{"formula": "rhombohedral Bi2Te3", "sg": "R-3m, No. 166", "case": "Ta_Bi center", "xc": "HSE06 hybrid DFT", "remark": "a charge may not be stable; this method missed its lab check on levels", "zero-phonon line for hole capture in charge state +1 [eV]": 0.54, "lattice reorganization energy λ (h⁺ capture, initial q = +1) [eV]": 0.12, "PL peak position for radiative hole capture by the +1 charge state [eV]": 0.42, "spectral width of the emission at room temperature (h⁺ capture, initial q = +1) [eV]": 0.19}